First-principles data

Within HSE06, hexagonal Rb₃Sb in P6₃/mmc, no. 194 is found to have a calculated Eg^dir of 0.77 eV. Measurements on Rb3Sb (β, Fm-3m) find a band gap of 1.0 eV.